DFT results

crystal & symmetry & method & result \\
\hline
Cu2TiS3 & C2/m & DFT-r2SCAN & distance to the next valence band 0.01 eV \\
CuInS2 & Pna21 & DFT-r2SCAN & mean Bader charge (Cu) 0.53 e; mean Bader charge (In) 1.31 e; mean Bader charge (S) -0.92 e \\